Computed values

an intermediate of the gas-phase ligand exchange WHF5 + AlH3 → WH2F4 + AlH2F, singlet, with both the old and the new bonds
functional: ωB97X-D3(BJ)
r_W–F (bond cleaved in the reaction): 2.12 Å
Mayer bond order of the W–F bond broken in the reaction: 0.39
r_Al–H (bond cleaved in the reaction): 1.82 Å
Mayer bond order of the Al–H bond broken in the reaction: 0.27
tungsten–hydrogen distance for the bond that the reaction forms: 1.79 Å
MBO(W–H) for the bond formed during the reaction: 0.62

abstraction WF6(g) + GeH3(g) → WF5(g) + GeH3F(g)
functional: ωB97X-D3(BJ)
bond length r(W–F) (reactant 1, reacting bond): 1.84 Å
Mayer bond order of the first reactant's reacting tungsten–fluorine bond: 1.09
W partial charge in the first reactant (Hirshfeld scheme): 0.99 e

TS for the abstraction WF6 + GeH3 → WF5 + GeH3F in the gas phase, doublet path
functional: ωB97X-D3(BJ)
interatomic distance R(W-F) of the cleaving bond: 1.86 Å
Mayer bond order (MBO) of the W–F bond being broken: 0.95
forming Ge–F bond length: 2.77 Å
Mayer bond order (MBO) of the Ge–F bond being formed: 0.07

the gas-phase protolysis WOF4 + (CH3)2NNH2 → WO(CH3N(CH3)NH)F3 + HF
functional: ωB97X-D3(BJ)
bond length r(W–F) (reactant 1, reacting bond): 1.85 Å
Mayer bond order of the first reactant's reacting tungsten–fluorine bond: 1.02
W partial charge in the first reactant (Hirshfeld scheme): 1.01 e
reacting H-N bond distance in reactant 2: 1.01 Å
Mayer's bond order for the reacting hydrogen-nitrogen bond in the second-listed reactant: 0.99